crystal, symmetry, method, result
Zr7Bi4, C2/m, r2SCAN, average Bader volume of Zr 19.6 Å^3; average Bader volume of Bi 32.5 Å^3
Mn6Zr3P5, "Pmmn, no. 59", r2SCAN, average Bader volume of Zr 13.6 Å^3; average Bader volume of Mn 11.4 Å^3; average Bader volume of P 17.6 Å^3